{"compound": "WZ InP(101̄0) surface", "system": "d_slab = 10.8 Å", "method": "PET-OMAD-S (machine-learned potential)", "specific surface energy [J m⁻²]": 0.6, "experimental value": "InP (F-43m): surface energy 0.86 J/m² ((110) face, fracture surface energy)"}
{"compound": "SiO₂(010) surface", "space_group": "#9", "system": "d_slab = 13.2 Å", "method": "Vashishta (force field)", "specific surface energy [J m⁻²]": 0.2, "experimental value": "SiO2 (amorphous): mean surface energy 0.26 J/m² (296 K, total surface energy (enthalpy), heat of solution)"}